Simulation summary

Q: What does DD-PBE0 on HSE06 geometries give for the B-Cl pair (B_Si–Cl_C) in 4H-SiC (4H polytype, charge +1, spin 1/2, on the hexagonal site of C and the quasi-cubic site of Si, about C1 symmetry, nucleus: Si with 3 C at 1.83 Å, 1 Cl at 2.48 Å and 3 Si at 2.64 Å, with the most spin) (remark: the isotropic part lacks core polarization)?
A: The isotropic ²⁹Si hyperfine coupling a is -91.6 MHz and the axial ²⁹Si hyperfine coupling b (A∥ = a + 2b) is -44.6 MHz.